* Na₂Zn (I4/mcm, No. 140): DFT-PBE atomic volume 27 Å3/atom
* ordered InAs₀.₅Sb₀.₅ (P3m1, No. 156): AM05 (remark: doubtful: it includes the strain energy of another functional's geometry) formation enthalpy -0.1 eV atom⁻¹